HSE06 on r2SCAN geometries predicts that a Ga atom (neighbours O at 1.82, 1.87 and 1.91 Å; nearest metal Ga at 2.85 Å; 2.47 Å from the defect) with the most spin in its sphere at an O vacancy holding one H (charge 0; as H on metal; the missing O was bonded to 3 Ga; nearest metals Ga at 1.9 Å, Ga at 1.9 Å, Ga at 2.5 Å, Ga at 3.3 Å and Ga at 3.5 Å) in amorphous indium gallium oxide with an atomic In:Ga ratio of 1:5 (remark: not checked against measurements; a learned potential made the glass; this method's Ga and In couplings were 30 to 70% too small in two measured radicals; the isotropic part lacks core polarization; this form is never the stable one in HSE06) has an isotropic ⁶⁹Ga hyperfine coupling of 2398 MHz, a principal ⁶⁹Ga hyperfine value (smallest in size) of 2321 MHz, a principal ⁶⁹Ga hyperfine value (middle in size) of 2326 MHz and a principal ⁶⁹Ga hyperfine value (largest in size) of 2549 MHz.
LAK on r2SCAN geometries predicts that a Ga atom (neighbours O at 1.81, 1.82, 1.87 and 1.88 Å; nearest metal Ga at 3.10 Å; 4.89 Å from the defect) at an O vacancy holding one H (charge 0; as H on metal; the missing O was bonded to 2 Ga and 2 Zn; nearest metals Zn at 1.8 Å, Ga at 1.9 Å, Ga at 2.0 Å, Zn at 2.2 Å and Ga at 3.3 Å) in amorphous gallium zinc oxide with an atomic Ga:Zn ratio of 5:1 (remark: not checked against measurements; a learned potential made the glass; it may ionize in a larger cell; the isotropic part lacks core polarization; this form is never the stable one in HSE06) has an isotropic ⁶⁹Ga hyperfine coupling of 158 MHz, a principal ⁶⁹Ga hyperfine value (smallest in size) of 154 MHz, a principal ⁶⁹Ga hyperfine value (middle in size) of 154 MHz and a principal ⁶⁹Ga hyperfine value (largest in size) of 167 MHz.
LAK on r2SCAN geometries predicts that a Ga atom (neighbours O at 1.86, 1.87 and 2.06 Å; nearest metal Ga at 3.01 Å; 1.84 Å from the defect) with the most spin in its sphere at an O vacancy holding one H (charge 0; as H on metal; the missing O was bonded to 2 Ga and 1 Zn; nearest metals Ga at 1.8 Å, Ga at 1.8 Å, Ga at 3.5 Å, Zn at 3.6 Å and Zn at 3.6 Å) in amorphous gallium zinc oxide with an atomic Ga:Zn ratio of 1:1 (remark: not checked against measurements; a learned potential made the glass; the isotropic part lacks core polarization; this form is never the stable one in HSE06) has an isotropic ⁶⁹Ga hyperfine coupling of 4533 MHz, a principal ⁶⁹Ga hyperfine value (smallest in size) of 4459 MHz, a principal ⁶⁹Ga hyperfine value (middle in size) of 4465 MHz and a principal ⁶⁹Ga hyperfine value (largest in size) of 4676 MHz.
HSE06 on r2SCAN geometries gives a Ga atom (neighbours O at 1.83 and 1.91 Å; H at 1.56 Å; nearest metal Ga at 2.70 Å; 1.12 Å from the defect) at an O vacancy with one H 2.1 Å away (charge 0; as H on metal; the missing O was bonded to 3 Ga; the metals nearest to the vacant site are Ga at 1.1 Å, Ga at 1.8 Å, Ga at 3.0 Å, Ga at 3.5 Å and Ga at 3.7 Å) in amorphous Ga₂O₃ (remark: not checked against measurements; a learned potential made the glass; this method's Ga and In couplings were 30 to 70% too small in two measured radicals; the isotropic part lacks core polarization; this form is never the stable one in HSE06) an isotropic ⁶⁹Ga hyperfine coupling of 56.0 MHz, a principal ⁶⁹Ga hyperfine value (smallest in size) of -20.0 MHz, a principal ⁶⁹Ga hyperfine value (middle in size) of -24.0 MHz and a principal ⁶⁹Ga hyperfine value (largest in size) of 213 MHz.